First-principles data

Within r2SCAN meta-GGA, rhombohedral Ga2Al5P4As3 [R3m] (on the lattice of Ga2Al5P4Sb3) is found to have an average nearest-neighbor distance ⟨d_NN⟩ of 2.479 Å and a mean bond length between the As site and its 4 nearest neighbours of 2.526 Å.
Within HSE06 hybrid DFT, hexagonal Li3Bi [P6_3/mmc] (on the lattice of Li3Sb) is found to have an average nearest-neighbor distance ⟨d_NN⟩ of 2.683 Å and a mean bond length between the Bi site and its 11 nearest neighbours of 2.882 Å.
Ge2ZnS2Te [P3m1] (on the lattice of Ge2SnS2Te) was studied in DFT (PBEsol), where its average nearest-neighbor distance ⟨d_NN⟩ equals 2.572 Å and its mean bond length between the Zn site and its 3 nearest neighbours equals 2.365 Å.
tetragonal Pd5InP [P4/mmm] (on the lattice of Ni5InP) was studied in r2SCAN meta-GGA, where its average nearest-neighbor distance ⟨d_NN⟩ equals 2.338 Å and its average distance from the Pd site to its first coordination shell equals 2.463 Å.